Simulation summary

We ran DFT-PBEsol on Ba₄Ca₂PbS₂Se₆Sr (space group P1) and found that its E_f is -1.87 eV per atom.
When the (100) surface of Gd2Te3 (space group Pnma) (11.9 Å film) is calculated with hybrid DFT (HSE06), the net spin moment is 2.80 μ_B/atom.
We ran hybrid DFT (HSE06) on an Ag substitutional on Pd (Ag_Pd) in PdSe₂ (space group Pbca) (sublattice concentration 1/8) and found that its theoretical energy gap between occupied and unoccupied states is 0.000 eV.
We ran r²SCAN+SOC on BaGa₂IrPt(100) (space group P4/nmm) (10.9 Å thin film) and found that its electronic density of states near the Fermi level (within about 0.2 eV) is 0.487 states/eV per atom.
When AlLuO₃ perovskite(001) (5.1 Å thin film) is calculated with hybrid DFT (HSE06), the electron affinity is 1.90 eV.
When a neutral Se-on-Pb antisite (Se_Pb) (next to 2 S and 4 Te) in Pb₅SSe₂Te₂ (space group Immm) (30-atom simulation cell, with respect to the elemental phases) is calculated with hybrid DFT (HSE06) (remark: doubtful: a reported test of magnetic order or of stability may not show what is said of it), the E_f is 1.75 eV.
We ran SevenNet-l3i5 (machine-learned potential) on Ba₂OS (space group Pnnm) and found that its mixing enthalpy with respect to P63/mmc BaO and P63/mmc BaS is 97.61 meV per atom.
We ran r²SCAN+rVV10 on Co₅Fe₄(110) (space group I4/mmm) (11.9 Å thin film) and found that its theoretical bandgap energy is 0.00 eV.
When Ga₂Mn₂Si(0001) (space group P-3m1) (5.0 Å thin film) is calculated with DFT-PBEsol, the specific surface energy is 1.79 J m⁻².
When a neutral Mo vacancy in WMoGe2Si2 (space group P4/mmm) (24-atom cell) is calculated with r²SCAN+SOC, the electronic density of states near the Fermi level (within about 0.4 eV) is 0.203 states/eV per atom.
We ran r²SCAN+rVV10 on Ag₅Ca₂Zn₅ (space group Pmmm) and found that its electronic density of states near the Fermi level (within about 0.4 eV) is 0.410 states/eV per atom.
When Cl₃Gd₂ (space group C2/m) is calculated with CAM-B3LYP, the highest spin magnetic moment among all atomic sites is 7.024 μB. Measurements on Cl3Gd2 (phase not stated) find an ordered moment of 5.5 μB (single crystal, for Gd, Gd1 site (octahedra bases), not saturated at 14.5 K, neutron diffraction).
We ran optPBE-vdW on a neutral vacant Si site (Va_Si) (4-fold site) in Au₄InSi₃Sr₂ (space group P-4m2) (30-atom simulation cell, with respect to the elemental phases) (remark: doubtful: it includes the strain energy of another functional's geometry) and found that its E_f is 0.12 eV.
When the (11-20) surface of In3Te (space group R-3m) (8.2 Å film) is calculated with DFT (LDA), the electronic density of states near the Fermi level (within about 0.2 eV) is 0.428 states/eV per atom.
We ran DFT-PBEsol on a Rh substitutional on Ru (Rh_Ru) in layered perovskite O₄RuSr₂ (sublattice concentration 1/5) (remark: doubtful: the cells may be in different spin or electronic states, so their differences needn't come from the stated change) and found that its energy of substitution is 0.86 eV.
When a (110)-oriented film of AgLa₅Zn₄ (approx. thickness 8 Å, Au instead of the outermost Ag) is calculated with SOGGA, the electronic density of states near the Fermi level (within about 0.2 eV) is 0.951 states/eV per atom.
We ran hybrid DFT (HSE06) on double perovskite CoMnO₆Y₂(010) (11.1 Å thin film) and found that its net spin moment is 0.60 μ_B/atom.
We ran DFT (r2SCAN) on Se₂Y₃(10-11) (space group R-3c) (14.2 Å thin film) and found that its specific surface energy is 0.84 J m⁻².
When CdPb₂SeTe₂ (space group P3m1) is calculated with WC (remark: doubtful: the gap is so narrow that the bands may be inverted), the electron effective mass m* is 0.19 m_e.
We ran DFT-PBEsol on a neutral vacant Ge site (Va_Ge) (site 5 of 7) in CGe₇ (space group Imm2) (32-atom host supercell, C-rich regime) and found that its E_f is 2.38 eV.
When BaLa₄(101) (space group I4/mmm) (3.7 Å thin film) is calculated with r²SCAN+SOC (remark: doubtful: it includes the strain energy of another functional's geometry), the specific surface energy is 0.70 J m⁻².
When Al₂Ge₂O₈Sr (space group P-3) is calculated with SevenNet-l3i5 (machine-learned potential), the lowest optical phonon frequency at Γ (imaginary shown as negative) is 83.28 1/cm.
We ran HSE12 on Ni₂PdPt₂Ru (space group I-4m2) and found that its net spin moment is 0.90 μ_B/atom.
When CrNi5 (space group P4/mmm) is calculated with hybrid DFT (HSE06) (remark: doubtful: it includes the strain energy of another functional's geometry), the E_f is 0.18 eV per atom.
When GeIrLa (space group P2₁3) is calculated with PET-MAD-S 1.6 (machine-learned potential), the bulk modulus B is 93 GPa.
We ran vdW-DF3-opt1 on a Be substitutional on Ru (Be_Ru) in CsCl-type RuTi (sublattice concentration 1/16) and found that its electronic density of states near the Fermi level (within about 0.4 eV) is 0.349 states/eV per atom.
When a neutral S-on-Se antisite (S_Se) (site 6 of 6) in Mo₃S₄Se₆W₂ (space group Cm) (30-atom simulation cell, with respect to the elemental phases) is calculated with SevenNet-l3i5+D3(BJ) (machine-learned potential), the E_f is -0.54 eV.
We ran r²SCAN+D3(BJ) on a Cd substitutional on Mg (Cd_Mg) in Ag₄CaMg (space group F-43m) (sublattice concentration 1/4) (remark: doubtful: it includes the strain energy of another functional's geometry) and found that its energy of substitution is -0.04 eV.
We ran hybrid DFT (HSE06) on AsCdNa(001) (space group Pnma) (8.0 Å thin film) and found that its theoretical minimum direct band gap is 0.661 eV.
We ran PET-OMAD-S (machine-learned potential) on AsB₃Ga₂InSb₅ (space group Pmm2) and found that its E_f is 0.27 eV per atom.
We ran DFT-PBEsol on PdPt₅Zn₄ (space group P4/mmm) and found that its mean atomic volume is 14.1 A^3/atom.
We ran DFT-PBEsol on Au₂IrLa₄Rh₃ (space group Cm) and found that its speed of sound (longitudinal, polycrystalline) is 3.386 km/s, its transverse wave speed c_T in a polycrystalline solid is 1.483 km/s and its Debye temperature Θ_D from the average sound velocity is 177.1 K.